First-principles data

Task: estimate the r2SCAN result for cubic Co<sub>2</sub>NbSn.
Answer: nearest neighbours (Co–Nb) 2.67 Å and nearest neighbours (Co–Sn) 2.67 Å

Task: estimate the r²SCAN+rVV10 result for TmH<sub>2</sub>Br [R-3m, rhombohedral].
Answer: nearest neighbours (Tm–H) 2.12 Å and nearest neighbours (Tm–Br) 2.85 Å

Q: What does r2SCAN give for Ba2CrHO3 [Immm]?
A: The nearest neighbours (Cr–H) is 1.90 Å, the nearest neighbours (Cr–O) is 1.99 Å and the nearest neighbours (Ba–O) is 2.74 Å.

Q: What does r²SCAN+rVV10 give for C13H14CoN2O8S2 [P-1]?
A: The nearest neighbours (H–O) is 0.98 Å, the nearest neighbours (H–C) is 1.08 Å, the nearest neighbours (N–C) is 1.33 Å, the nearest neighbours (C–C) is 1.36 Å, the nearest neighbours (O–S) is 1.45 Å and the nearest neighbours (Co–O) is 2.07 Å.

Q: What does r2SCAN give for KGd(CO3)F2 [Fddd]?
A: The nearest neighbours (C–O) is 1.28 Å, the nearest neighbours (Gd–F) is 2.27 Å and the nearest neighbours (K–F) is 2.53 Å.

Q: What does r²SCAN+rVV10 give for Ag3PuCl6 [R-3]?
A: The nearest neighbours (Ag–Cl) is 2.65 Å and the nearest neighbours (Pu–Cl) is 2.72 Å.

Task: estimate the r2SCAN result for VCrAlC [P-6m2].
Answer: nearest neighbours (Cr–C) 1.98 Å, nearest neighbours (V–C) 2.01 Å, nearest neighbours (Cr–Al) 2.68 Å and nearest neighbours (V–Al) 2.72 Å

Q: What does r2SCAN give for ThCoSb [F-43m, cubic]?
A: The nearest neighbours (Co–Sb) is 2.81 Å and the nearest neighbours (Th–Co) is 2.81 Å.

Q: What does r2SCAN give for La2Pt5Zn3 [Ibam]?
A: The nearest neighbours (Pt–Zn) is 2.50 Å and the nearest neighbours (La–Pt) is 3.04 Å.

Q: What does r2SCAN give for SrPt<sub>2</sub>Ge<sub>2</sub> [P4/nmm, tetragonal]?
A: The nearest neighbours (Pt–Ge) is 2.53 Å and the nearest neighbours (Sr–Ge) is 3.32 Å.

Q: What does r2SCAN give for Ba4CuSb3O12 [Im-3m]?
A: The nearest neighbours (Sb–O) is 1.93 Å, the nearest neighbours (Cu–O) is 2.20 Å and the nearest neighbours (Ba–O) is 2.92 Å.

Q: What does r²SCAN+U give for NaSrFeF<sub>6</sub> [P2<sub>1</sub>2<sub>1</sub>2<sub>1</sub>, orthorhombic]?
A: The nearest neighbours (Fe–F) is 1.93 Å, the nearest neighbours (Na–F) is 2.22 Å and the nearest neighbours (Sr–F) is 2.39 Å.

Q: What does r²SCAN+U give for Cs<sub>2</sub>RbNpCl<sub>6</sub> [P2<sub>1</sub>/c, monoclinic]?
A: The nearest neighbours (Np–Cl) is 2.75 Å, the nearest neighbours (Rb–Cl) is 3.20 Å and the nearest neighbours (Cs–Cl) is 3.50 Å.

Q: What does r2SCAN give for HfZr<sub>2</sub>In [P4/mmm, tetragonal]?
A: The nearest neighbours (Hf–Hf) is 3.16 Å, the nearest neighbours (In–In) is 3.16 Å and the nearest neighbours (Zr–Zr) is 3.16 Å.

Q: What does r²SCAN+rVV10 give for GaZr4S8 [R-3m]?
A: The nearest neighbours (Zr–S) is 2.56 Å and the nearest neighbours (Ga–S) is 2.72 Å.

Q: What does r2SCAN give for TiCoAl [P-62m, hexagonal]?
A: The nearest neighbours (Co–Al) is 2.39 Å and the nearest neighbours (Ti–Co) is 2.59 Å.

Task: estimate the r2SCAN result for Mn<sub>5</sub>GaS<sub>8</sub> [F-43m, cubic].
Answer: nearest neighbours (Ga–S) 2.32 Å and nearest neighbours (Mn–S) 2.35 Å

Task: estimate the r²SCAN+U+rVV10 result for Ag<sub>4</sub>CuCl<sub>7</sub> [Cm, monoclinic].
Answer: nearest neighbours (Cu–Cl) 2.27 Å and nearest neighbours (Ag–Cl) 2.48 Å

Task: estimate the r²SCAN+rVV10 result for SrCa<sub>2</sub>YTe<sub>4</sub> [P2/m, monoclinic].
Answer: nearest neighbours (Ca–Te) 3.12 Å, nearest neighbours (Y–Te) 3.14 Å and nearest neighbours (Sr–Te) 3.23 Å

Q: What does r2SCAN give for FeRuRh<sub>2</sub> [P4/mmm, tetragonal]?
A: The nearest neighbours (Fe–Rh) is 2.62 Å and the nearest neighbours (Ru–Rh) is 2.68 Å.

Task: estimate the r2SCAN result for La<sub>4</sub>Ni<sub>2</sub>Zn<sub>3</sub> [P2/m, monoclinic].
Answer: nearest neighbours (Ni–Ni) 2.50 Å, nearest neighbours (La–Ni) 2.79 Å, nearest neighbours (Zn–Zn) 2.81 Å and nearest neighbours (Ni–Zn) 2.82 Å

Task: estimate the r2SCAN result for Zr<sub>2</sub>TiN<sub>3</sub> [I4/mmm, tetragonal].
Answer: nearest neighbours (Zr–N) 2.16 Å and nearest neighbours (Ti–N) 2.22 Å

Q: What does r²SCAN+rVV10 give for FeTa<sub>2</sub>S<sub>6</sub> [C2/m, monoclinic]?
A: The nearest neighbours (Fe–S) is 2.24 Å and the nearest neighbours (Ta–S) is 2.49 Å.

Task: estimate the r2SCAN result for Cu<sub>2</sub>NpRuO<sub>8</sub> [Cmmm, orthorhombic].
Answer: nearest neighbours (Ru–O) 1.81 Å, nearest neighbours (Cu–O) 1.92 Å and nearest neighbours (Np–O) 1.93 Å